Calculated properties

1. bare GaAs(110), surface Ga atom (bonded to 3 As, and to F of the adsorbate; 0.3 Å below the adsorbate-free surface's top heavy atom; one of 4 alike) beside reacted SF6 (split into F3S (with no bond to the surface) and 3 × F (on Ga)), coverage 0.74 per nm²: r²SCAN+rVV10 (remark: other products may be lower) shortest bond length Ga-As 2.41 Å, longest bond length Ga-As 2.54 Å, bond length Ga-F (to the adsorbate) 1.89 Å